When aqueous [TeO(H2PO4)2(OH)3]⁻ (octahedral, singlet, ligand bound by 2 phosphoryl O, protonated at phosphoryl O ×4; ligand, in any protonation state: phosphate) is calculated with ωB97M-V/SMD//B3LYP-D4 with no outer waters, the HOMO energy is -10.885 eV, the E_LUMO (possibly a diffuse state) is -0.703 eV, the solvation energy ΔE_solv in implicit solvent is -294.9 kJ/mol and the dipole moment μ about the centre of mass is 15.25 D.
We ran r2SCAN+rVV10 on the band of the twist of CH2 bonded to C and Zn (mixed with the rock of CH3 bonded to C; one mode per cell) at the reacting site after the step Hf-O-H* + ZnEt2 → Hf-O-ZnEt* + C2H6 (earlier: HfCl4 binds at O-H and loses Cl as HCl, then H2O replaces the grafted group's Cl with OH, releasing HCl (three times)) on α-cristobalite SiO2(101) surface with 4.9 single silanol groups per nm² (1.6 nm² cell) (remark: the product may have lower forms) and found that its weight of the assigned motion in the band is 43 %.